Simulation summary

We ran DFT (PBEsol) on copper substituting for niobium (Cu(Nb)) (site 2 of 2) in IrNb [Pmma, #51] (substitution level 1/12) and found that its substitution energy is 1.17 eV.
When vanadium substituting for selenium (site 2 of 2) in gamma-GaSe [R3m, #160] (substitution level 1/14) is calculated with HSE06 hybrid DFT, the calculated occupied-unoccupied gap is 0.881 eV, the total magnetization of the cell is 5 μB and the largest atomic spin magnetic moment is 3.266 μB.
When MgNiSc(10-10) [P-62m, #189] (thickness t = 12.1 Å) is calculated with optPBE-vdW, the density of states within about 0.2 eV of the Fermi energy is 0.894 states/eV per atom.
We ran DFT (PBEsol) on RuTaTi4 [C2/m, #12] and found that its density of states within about 0.4 eV of the Fermi energy is 1.197 states/eV per atom.
We ran PBEsol+DMFT on a (100) film of Mn2AlSi (about 8 Å thick (on the ordered crystal's own axes), with Ga for the outermost Al) and found that its calculated energy band gap is 0.00 eV.
We ran optPBE-vdW on cadmium substituting for lanthanum (Cd(La)) (6-fold site) in La4O12Ti3 [R-3, #148] (substitution level 1/8) and found that its total magnetization of the cell is 0.946 μB and its largest atomic spin magnetic moment is 0.060 μB.
We ran r2SCAN meta-GGA on silver substituting for platinum (Ag(Pt)) in PdPtSn4 [P4/mmm, #123] (substitution level 1/4) and found that its substitution energy is 1.80 eV.
When the (010) surface of ZnGaSnSb3 [Imm2] (8.9 Å film) is calculated with DFT (PBEsol), the EA is 4.38 eV.